Formula, Symmetry, System, Functional, Remark, ¹⁷⁷Hf Fermi contact hyperfine interaction [MHz], ¹⁷⁷Hf anisotropic hyperfine parameter b (A∥ = a + 2b) [MHz]
HfO2, Pca21, "C on O's site next to F on O's site, charge +2, spin 1/2, on the O site with 3 Hf at a mean 2.10 Å and the O site with 3 Hf at a mean 2.10 Å, about C1 symmetry, nucleus: Hf with 6 O at 2.04 to 2.26 Å and 1 C at 2.47 Å, 2.47 Å from the atom with the most spin", r2SCAN on HSE06 geometries, the electron may be partly the host's own; the isotropic part lacks core polarization, 99.6, 8.41